Computed values

crystal	space group	case	method	remark	result
Al2LaMg2Mn4Sc	C222, no. 21	-	r²SCAN+SOC	-	density of states N(E) averaged over approximately E_F ± 0.4 eV 0.776 states/eV per atom; maximum spin magnetic moment on a single atom 2.307 μB; largest magnitude of the atomic orbital moment μ_L 0.007 μB
ordered AlP0.6As0.4	Imm2, no. 44	1 GPa	DFT (r2SCAN)	-	volume 21.1 Å³ per atom
AuBa2	I4/mmm, no. 139	-	DFT-LDA	doubtful: it includes the strain energy of another functional's geometry	formation energy per atom -0.48 eV atom⁻¹
CoF6W	R-3, no. 148	-	DFT (PBEsol)	-	density of states N(E) averaged over approximately E_F ± 0.2 eV 0.735 states/eV per atom; spin polarization around the Fermi energy -100 %; G_VRH 18.78 GPa; Young's modulus (Voigt–Reuss–Hill average) 41.44 GPa; elastic stiffness coefficient c11 36.77 GPa; elastic stiffness coefficient c12 -8.52 GPa
AlAu2BaCa	I-4m2, no. 119	-	r²SCAN-L	doubtful: it includes the strain energy of another functional's geometry	formation energy per atom -0.60 eV atom⁻¹
AgCl6CsFrIn	F-43m, no. 216	-	DFT (PBEsol)	-	G_VRH 11.97 GPa; Young's modulus (Voigt–Reuss–Hill average) 31.95 GPa; maximum phonon frequency at Γ (simulation cell) 272.0 cm^-1; mixing energy relative to Fr2AgInCl6 and Cs2AgInCl6 in the Fm-3m structure 0.147 meV/atom; polycrystalline Poisson's ratio ν (Hill average) 0.335; polycrystalline longitudinal sound velocity 3.214 km/s
Sc3Ni2Zn	P4/mmm	-	hybrid DFT (HSE06)	without LO-TO splitting	highest phonon wavenumber at q = 0 (without LO–TO splitting) 289 cm^-1
RbLi2As	Fm-3m	-	AM05	-	electron band mass 0.15 m_0